r2SCAN run on Na6MgSeS3 [P63mc] finished: volume per atom = 22.7 A^3/atom
PBE run on Zr2Ta3Cl2 [P-4m2] finished: mass density = 8.05 g cm⁻³, crystal binding energy relative to isolated atoms = 6.25 eV per atom, DOS at the Fermi level = 0.89 per eV per atom
HSE06 run on Ba8Mn13Pd3O40 [P2/m] finished: volume per atom = 12.9 A^3/atom
r2SCAN run on filled skutterudite CeFe4P12 [Im-3] finished: mass density = 5.22 g cm⁻³, decomposition energy (negative if stable) = -41 meV atom⁻¹, crystal binding energy relative to isolated atoms = 4.32 eV per atom
r2SCAN run on ilmenite sodium antimonate [R-3], no spin finished: theoretical minimum direct band gap = 3.78 eV [experiment: NaSbO3 (ilmenite, R-3): band gap 3.6 eV]
r²SCAN+U run on Mn2RhGeO6 [R3] finished: maximum local magnetic moment = 4.01 Bohr magnetons, magnetisation μ_0M = 0.99 T, absolute spin polarisation at the Fermi level = 100 %, min(E_non-FM) − E_FM = 10 meV per magnetic atom
r2SCAN run on CaYCo10 [P6/mmm] finished: E_form = 0.00 eV per atom
r2SCAN run on KFe3SiO7 [Cm] finished: magnetic moment = 0.00 Bohr magnetons per atom
r2SCAN run on K2HfO3 [Cmcm] finished: mass density = 4.76 g cm⁻³, crystal binding energy relative to isolated atoms = 5.48 eV per atom
r2SCAN run on KNiAs [Pnma] finished: magnetic moment = 0.15 Bohr magnetons per atom
r2SCAN run on scandium sesquichloride [Pbam] finished: mass density = 2.34 g cm⁻³, decomposition energy (negative if stable) = -22 meV atom⁻¹, crystal binding energy relative to isolated atoms = 4.43 eV per atom
r²SCAN+U run on RbPdCrF6 [P42/mmc] finished: volume per atom = 15.3 A^3/atom
HSE06 run on Rb2NaAsF6 [Fm-3m] finished: theoretical band gap E_g = 5.93 eV
r2SCAN run on SrFe2O4 [Cc] finished: mass density = 4.26 g cm⁻³, crystal binding energy relative to isolated atoms = 5.36 eV per atom
r2SCAN run on CuNi2O4 [Fd-3m] finished: E_form = -1.00 eV per atom
r²SCAN+rVV10 run on LuTlPo2 [P63/mmc] finished: mass density = 9.37 g cm⁻³, decomposition energy (negative if stable) = 7 meV atom⁻¹, crystal binding energy relative to isolated atoms = 3.83 eV per atom
r2SCAN run on MnNiIrAl [F-43m] finished: magnetic moment = 1.25 Bohr magnetons per atom
r²SCAN+U run on MgNiO(OH)F [Pmmn] finished: volume per atom = 8.8 A^3/atom
r2SCAN run on Hf3Nb2Os4Pd [P4/mmm] finished: volume per atom = 16.9 A^3/atom
r²SCAN+rVV10 run on Li6GeCN2 [Imm2] finished: magnetic moment = 0.00 Bohr magnetons per atom
r²SCAN+rVV10 run on gadolinium oxynitrate [Aem2] finished: volume per atom = 12.3 A^3/atom
r²SCAN+D4 run on NbI2Br3 [C2/m] finished: theoretical band gap E_g = 1.37 eV
DD-RSH-CAM with spin-orbit coupling run on BaAlBO4 [Pna21] finished: offset of the lowest direct gap above the band gap calculated with DD-RSH-CAM = 0.00 eV
optB86b-vdW run on Zr2TiAg [P4/mmm] finished: magnetic moment = 0.00 Bohr magnetons per atom
PBE0 run on Pb2MgF6 [I4/mmm] finished: theoretical minimum direct band gap = 6.94 eV, mass density = 7.44 g cm⁻³, decomposition energy (negative if stable) = 27 meV atom⁻¹
r²SCAN+rVV10 run on KPtBe2 [R-3m] finished: volume per atom = 19.5 A^3/atom
r2SCAN run on Cu2CoMnS4 [I-42m] finished: magnetic moment = 0.00 Bohr magnetons per atom
r2SCAN run on CrNiRh [Cmmm] finished: mass density = 9.41 g cm⁻³, decomposition energy (negative if stable) = 40 meV atom⁻¹, crystal binding energy relative to isolated atoms = 4.59 eV per atom, DOS at the Fermi level = 1.11 per eV per atom
r²SCAN+rVV10 run on Tl4SnS3 [Cc] finished: magnetic moment = 0.00 Bohr magnetons per atom
LDA run on Y2BiAs [R-3m], compare: mixture finished: theoretical E_g (LDA) = 0.00 eV
r²SCAN+U run on LaGdCoAlO6 [Pm] finished: mass density = 7.39 g cm⁻³, decomposition energy (negative if stable) = 19 meV atom⁻¹
r²SCAN+U run on Ba3FeO4 [R-3c] finished: magnetic moment = 0.00 Bohr magnetons per atom